First-principles data

A neutral mercury self-interstitial (Hg_i) in cadmium mercury zinc sulfide CdHg3ZnS5 (Cm) (30-site supercell) was studied in TPSSh, where its calculated width of the largest electronic gap close to EF equals 0.756 eV and its calculated electronic gap between occupied and empty levels equals 0.756 eV.